First-principles data

Calculations on Ga$_{2}$IrY$_{2}$ in C2/m with DFT (r2SCAN) yield an average QTAIM atomic volume of Y of 16.5 Å^3, an average QTAIM atomic volume of Ir of 27.4 Å^3 and an average QTAIM atomic volume of Ga of 22.6 Å^3.
With DFT (r2SCAN), we obtain for Na4Cu(P3O9)2·4H2O in P-1 a rigidity modulus of 19.3 GPa, a Young's modulus of 49.1 GPa, a Poisson ratio (ν) of 0.28, a ρ$_{calc}$ of 2.62 g/cm³, a bulk modulus under hydrostatic loading of 35.6 GPa and a universal anisotropic index of 0.85.
With DFT (r2SCAN), we obtain for Mg3Au6In in P21/m an average Mg Bader charge of 1.64 e, an average Au Bader charge of -0.92 e and an average In Bader charge of 0.64 e.
With hybrid DFT (HSE06), we obtain for SnCu$_{4}$Li$_{3}$O$_{8}$ in C2/m a maximum absolute site-projected moment within Cu spheres of 0.75 μB and a maximum absolute site-projected moment within O spheres of 0.12 μB.